Computed values

r2SCAN+rVV10//rev-vdW-DF2 predicts that the reaction CO* → C* + O* on Al-terminated θ-CuAl2(001) precovered with 10.9 O per nm² (1.46 nm² cell) (remark: the same calculation in rev-vdW-DF2 missed its lab check on clean surfaces' barriers; the surface itself rearranges; the layer rearranges into a higher form than its reference, and a lower one may exist; the layer has a lower arrangement that the search missed; the saddle has no imaginary mode on a rigid slab; may include a further rebuilding of the surface; the saddle is mainly another motion than the bond's breaking) has an activation energy of the reverse reaction from the separately adsorbed products of 3.51 eV. optB88-vdW//rev-vdW-DF2 predicts that the reaction H2* → 2 H* on Ru(0001) precovered with 1.3 (EtCp) per nm² (1.59 nm² cell) (remark: the same calculation in rev-vdW-DF2 missed its lab check on clean surfaces' barriers) has an activation energy of the reverse reaction from the separately adsorbed products of 0.65 eV and an ETS − E(gas-phase reactant) of -0.36 eV. RPBE//rev-vdW-DF2 gives the splitting of surface-bound C2H4 into surface-bound CH2CH and H on the Al/Sc-terminated (111) face of Al3Sc already carrying 13.8 adsorbed nitrogen atoms per square nanometer (1.16 nm² cell) (remark: the surface itself rearranges; the layer rearranges into a higher form than its reference, and a lower one may exist; the layer rearranges into a lower form than its reference; the layer has a lower arrangement that the search missed; the barrier may be too high, as the path starts above the reactants' lowest state; counts from the reactant's rearranged layer; the top may be too high, as its layer is in a higher form than the reactant's; the layer is metastable) an activation energy of the reverse reaction from the separately adsorbed products of 2.52 eV. optB88-vdW//rev-vdW-DF2 gives the reaction Co(CH2CHCH2)(CO)3* → Co(CH2CHCH2)(CO)2* + CO* on Co/Si-terminated CoSi(100) precovered with 3.8 CO per nm² (1.56 nm² cell) (remark: the same calculation in rev-vdW-DF2 missed its lab check on clean surfaces' barriers; an adsorbed state may be short-lived; the barrier may be too high, as the path starts above the reactants' lowest state; an earlier saddle may be higher) an activation energy of the reverse reaction from the separately adsorbed products of 2.25 eV. r2SCAN+rVV10//rev-vdW-DF2 gives NH2* → NH* + H* on N-precovered, Si-terminated tetragonal MoSi2(112) (9.7 N/nm²) (1.24 nm² cell) (remark: the same calculation in rev-vdW-DF2 missed its lab check on clean surfaces' barriers; the surface itself rearranges; the layer rearranges into a lower form than its reference; the layer has a lower arrangement that the search missed; the barrier may be too high, as the path starts above the reactants' lowest state; may include a further rebuilding of the surface; the barrier may be too low, as DFT didn't follow the whole path) an activation energy of the reverse reaction from the separately adsorbed products of 2.38 eV. RPBE//rev-vdW-DF2 gives the reaction COOH* → CO2* + H* on Mo(110) precovered with 10.7 O per nm² (1.12 nm² cell) (remark: the layer rearranges into a lower form than its reference; the layer has a lower arrangement that the search missed; the barrier may be far too high, as the path may not begin at the reactant's lowest pose; the layer rearranges into a higher form than its reference, and a lower one may exist) an activation energy of the reverse reaction from the separately adsorbed products of 1.43 eV. r2SCAN+rVV10//rev-vdW-DF2 gives SiH4* → SiH3* + H* on Si-terminated C54-TiSi2(111) with preadsorbed CH3CH(CH3)O at 4.4 nm⁻² (1.36 nm² cell) (remark: the same calculation in rev-vdW-DF2 missed its lab check on clean surfaces' barriers; the surface itself rearranges; an adsorbed state may be short-lived; the layer has a lower arrangement that the search missed; counts from the reactant's rearranged layer; the top may be too high, as its layer is in a higher form than the reactant's; the search may have missed a lower arrangement of the layer) an activation energy of the reverse reaction from the separately adsorbed products of 0.74 eV.